DFT results

| Formula | Case | Functional | Remark | Result |
|---|---|---|---|---|
| interstitial C at the metastable form of the coincidence interface of RuAl(110) with O-terminated α-quartz SiO2(0001) | one solute atom per 1.26 nm², matched at 10:6 surface cells, rotated by 0°, SiO2 strained by 1.1% and -1% | RPBE | the same calculation in r2SCAN missed its lab check; an idealized interface, with no sites tried inside the SiO2; the partner has distorted; the clean interface may be only metastable; the host has moments that may be an artifact; the interface was relaxed in a higher electronic state; the conductor would break within itself first; the fracture surfaces are metastable; the bare oxygen-rich face may have a lower form | Rice-Wang change in the work of separation per solute atom (negative if embrittling) (solute on the RuAl fracture surface) -0.26 eV |
| N at the (11-24)[1-100] symmetric tilt grain boundary of hcp Ru | one solute per 0.65 nm² of boundary area | r²SCAN | only its sign was checked against measurements; the host has moments that may be an artifact | Rice-Wang change in the work of separation per solute atom (negative if embrittling) (solute at its most stable site on either fracture surface) -0.93 eV; change in the work of separation per area (solute at its most stable site on either fracture surface) -0.23 J/m² |
| cadmium at the Σ5 (210)[001] symmetric tilt grain boundary in fcc aluminum | one solute per 0.89 nm² of boundary area | r²SCAN | only its sign was checked against measurements | Rice-Wang change in the work of separation per solute atom (negative if embrittling) (solute left where the cleavage finds it) -0.31 eV; change in the work of separation per area (solute left where the cleavage finds it) -0.06 J/m² |
| O interstitial at the coincidence-lattice interface between RuAl(110) and Ti(0001) | solute coverage 1 atom per 1.26 nm², 10:18 coincidence cell, 5.3° rotation, Ti strained -2.2% and -4.2% | r²SCAN | this method missed its lab check; an idealized interface, with no sites tried inside the Ti; a lower, rearranged form isn't counted; the conductor would break within itself first | Rice-Wang change in the work of separation per solute atom (negative if embrittling) (solute on the Ti fracture surface) -1.44 eV; change in the work of separation per area (solute on the Ti fracture surface) -0.18 J/m² |
| Cl solute at the CSL-matched Cu(111)‖Ti(0001) interface | solute coverage 1 atom per 0.66 nm², 4:3 coincidence cell, 30° rotation, Ti strained -0.6% and -0.6% | GGA-PBEsol | the same calculation in r2SCAN missed its lab check; an idealized interface, with no sites tried inside the Ti; a lower, rearranged form isn't counted; the conductor would break within itself first | Rice-Wang change in the work of separation per solute atom (negative if embrittling) (solute on the Cu fracture surface) -2.24 eV |
| Ru at the Σ5 (310)[001] symmetric tilt grain boundary in fcc Rh | one solute atom per 0.91 nm² | GGA-PBEsol | only its sign in r2SCAN was checked against measurements | Rice-Wang change in the work of separation per solute atom (negative if embrittling) (solute at its most stable site on either fracture surface) 0.00 eV |
| scandium at the Σ5 (210)[001] symmetric tilt grain boundary in fcc copper | one solute per 0.86 nm² of boundary area | RPBE | only its sign in r2SCAN was checked against measurements | Rice-Wang change in the work of separation per solute atom (negative if embrittling) (solute at its most stable site on either fracture surface) 0.48 eV |
| hydrogen at the coincidence-lattice interface between Ru(0001) and the N-terminated (000-1) face of wurtzite-structure AlN | solute coverage 1 atom per 0.76 nm², 4:3 coincidence cell, 30° rotation, AlN strained 0.5% and 0.5% | GGA-PBEsol | the same calculation in r2SCAN missed its lab check; an idealized interface, with no sites tried inside the AlN | Rice-Wang change in the work of separation per solute atom (negative if embrittling) (solute on the Ru fracture surface) -0.93 eV |
| Ag at the coincidence interface of Cu(111) with N-terminated TiN(111) | one solute atom per 0.66 nm², matched at 4:3 surface cells, rotated by 30°, TiN strained by -2.4% and -2.4% | r²SCAN | this method missed its lab check; an idealized interface, with no sites tried inside the TiN | Rice-Wang change in the work of separation per solute atom (negative if embrittling) (solute on the Cu fracture surface) -0.57 eV; change in the work of separation per area (solute on the Cu fracture surface) -0.14 J/m² |
| N at the Σ9 (221)[1-10] symmetric tilt grain boundary in bcc Mo | one solute atom per 0.89 nm² | RPBE | only its sign in r2SCAN was checked against measurements | Rice-Wang change in the work of separation per solute atom (negative if embrittling) (solute at its most stable site on either fracture surface) -0.18 eV |
| C11b WSi₂ with Cl substituted on Si sites at the (114)[1-10] symmetric tilt grain boundary | one solute per 0.82 nm² of boundary area | GGA-PBEsol | not checked against measurements | Rice-Wang change in the work of separation per solute atom (negative if embrittling) (solute left where the cleavage finds it) -2.57 eV |
| Co at the Σ7 [-111] symmetric tilt boundary with a (321) boundary plane in bcc W | one solute per 0.94 nm² of boundary area | RPBE | only its sign in r2SCAN was checked against measurements | Rice-Wang change in the work of separation per solute atom (negative if embrittling) (solute at its most stable site on either fracture surface) -0.14 eV |
| Ti solute at the CSL-matched Cu(111)‖Ru(0001) interface | solute coverage 1 atom per 0.72 nm², 13:12 coincidence cell, 16.1° rotation, Ru strained -2.7% and -2.7% | GGA-PBEsol | the same calculation in r2SCAN missed its lab check; an idealized interface, with no sites tried inside the Ru; the conductor would break within itself first | Rice-Wang change in the work of separation per solute atom (negative if embrittling) (solute on the Ru fracture surface) 0.28 eV |
| H solute at the CSL-matched Ir(111)‖Ti(0001) interface | solute coverage 1 atom per 1.02 nm², 16:13 coincidence cell, 13.9° rotation, Ti strained 2.7% and 2.7% | r²SCAN | this method missed its lab check; an idealized interface, with no sites tried inside the Ti; the interface's composition is only metastable; a lower structure may exist; the conductor would break within itself first | Rice-Wang change in the work of separation per solute atom (negative if embrittling) (solute on the Ir fracture surface) 0.38 eV; change in the work of separation per area (solute on the Ir fracture surface) 0.06 J/m² |
| substitutional Ru on the Al sublattice at the Σ5 (310)/[001] STGB in θ-CuAl₂ | one solute per 0.91 nm² of boundary area | RPBE | not checked against measurements | Rice-Wang change in the work of separation per solute atom (negative if embrittling) (solute left where the cleavage finds it) 0.34 eV |
| C at the coincidence interface of Mo(110) with Si-terminated 3C-SiC(111) | one solute atom per 0.84 nm², matched at 6:5 surface cells, rotated by 19.5°, SiC strained by 2.3% and 0.2% | r²SCAN | this method missed its lab check; an idealized interface, with no sites tried inside the SiC; includes a transfer of charge that parted faces wouldn't have | Rice-Wang change in the work of separation per solute atom (negative if embrittling) (solute on the SiC fracture surface) 0.86 eV; change in the work of separation per area (solute on the SiC fracture surface) 0.16 J/m² |
| Cl substituting for W at the coincidence interface of tetragonal WSi2(110) with Si-terminated 3C-SiC(111) | one solute atom per 0.71 nm², matched at 4:9 surface cells, rotated by 0.2°, SiC strained by -1.7% and -2.5% | GGA-PBEsol | the same calculation in r2SCAN missed its lab check; an idealized interface, with no sites tried inside the SiC | Rice-Wang change in the work of separation per solute atom (negative if embrittling) (solute on the WSi2 fracture surface) -2.89 eV |
| Th at the coincidence interface between Ir(111) and bilayer graphene | 1 solute atom/0.83 nm², supercell matching 13:16 surface cells, rotation θ = 13.9°, ε(graphene) = -0.5%, -0.5% | r2SCAN+rVV10 | the same calculation in r2SCAN missed its lab check; an idealized interface, with no sites tried inside the graphene | Rice-Wang change in the work of separation per solute atom (negative if embrittling) (solute on the Ir fracture surface) 0.33 eV; change in the work of separation per area (solute on the Ir fracture surface) 0.06 J/m² |
| P on the Si site at the coincidence interface between tetragonal MoSi₂(110) and Ti-terminated TiN(111) | solute coverage 1 atom per 0.71 nm², 4:9 coincidence cell, 0.1° rotation, TiN strained 0.9% and 0.6% | r²SCAN | this method missed its lab check; an idealized interface, with no sites tried inside the TiN; the conductor would break within itself first | Rice-Wang change in the work of separation per solute atom (negative if embrittling) (solute on the TiN fracture surface) -0.75 eV; change in the work of separation per area (solute on the TiN fracture surface) -0.17 J/m² |
| Co at the coincidence interface between Cu(111) and bilayer graphene | 1 solute atom/0.66 nm², supercell matching 12:13 surface cells, rotation θ = 16.1°, ε(graphene) = -1.5%, -1.5% | rev-vdW-DF2 | the same calculation in r2SCAN missed its lab check; an idealized interface, with no sites tried inside the graphene | Rice-Wang change in the work of separation per solute atom (negative if embrittling) (solute on the Cu fracture surface) 0.01 eV |
| Cu_Ru substitution at the CSL Σ9 (221)[1-10] symmetric tilt boundary in RuAl (CsCl structure) | one solute per 0.80 nm² of boundary area | r²SCAN | not checked against measurements | Rice-Wang change in the work of separation per solute atom (negative if embrittling) (solute at its most stable site on either fracture surface) -0.96 eV; change in the work of separation per area (solute at its most stable site on either fracture surface) -0.19 J/m²; free-surface segregation energy from a substitutional site in bulk RuAl (negative if bound) (solute at its most stable site on either fracture surface) -1.15 eV |
| O at the Ru(0001)/TiN(001) coincidence interface | solute coverage 1 atom per 1.01 nm², 16:11 coincidence cell, 4.3° rotation, TiN strained 3.1% and -0.2% | GGA-PBEsol | the same calculation in r2SCAN missed its lab check; an idealized interface, with no sites tried inside the TiN | Rice-Wang change in the work of separation per solute atom (negative if embrittling) (solute on the Ru fracture surface) -2.23 eV |
| W→Al substitution (W in place of Al) at the Σ3 (111)[1-10] symmetric tilt GB in CsCl-structure IrAl | one solute per 0.62 nm² of boundary area | GGA-PBEsol | not checked against measurements; the fracture surfaces are metastable | Rice-Wang change in the work of separation per solute atom (negative if embrittling) (solute left where the cleavage finds it) 1.78 eV |
| Zn at the Mo(001)/TiN(001) coincidence interface | solute coverage 1 atom per 0.79 nm², 8:9 coincidence cell, 45° rotation, TiN strained -0.7% and -0.7% | GGA-PBEsol | the same calculation in r2SCAN missed its lab check; an idealized interface, with no sites tried inside the TiN | Rice-Wang change in the work of separation per solute atom (negative if embrittling) (solute on the TiN fracture surface) 2.56 eV |